DFT results

1. α-NaS, (10-10) slab, 4.4 Å film: HSE06@PBE valence band maximum below the vacuum level 4.19 eV
2. Ge2NiPt (Pmc21), (010) slab, 12.1 Å film: DFT (PBEsol) workfunction 4.69 eV
3. MgTe, (10-10)-oriented film, about 7 Å thick, with Se for the outermost Te: HSE06 hybrid DFT calculated band-gap energy 2.32 eV
4. Al8P3As2Sb3 (P3m1), neutral Al-on-P antisite (site 3 of 3), 48-atom cell: HSEsol (remark: doubtful: the moment doesn't fit the electron count, so bands are partly filled on this k-mesh) calculated largest Eg near the Fermi energy 0.410 eV, calculated energy of the lowest unoccupied state relative to the highest occupied state 0.000 eV, net spin magnetic moment per cell 1 μ_B, largest single-site spin moment (m_max) 0.111 μ_B
5. HfTi2 (C2/m), (110) slab, 5.7 Å film: DFT (PBE) workfunction 3.31 eV
6. Cd2S3Zn (C2), (100) slab, 18.0 Å film: DFT (PBEsol) valence band maximum below the vacuum level 6.01 eV
7. Al2GaLi3O6 (C2/m), neutral gallium-on-aluminum antisite defect, 48-atom cell: TPSS calculated largest Eg near the Fermi energy 5.318 eV, calculated energy of the lowest unoccupied state relative to the highest occupied state 5.318 eV
8. alpha-P2W, (100) slab, 14.9 Å film: r2SCAN meta-GGA workfunction 4.72 eV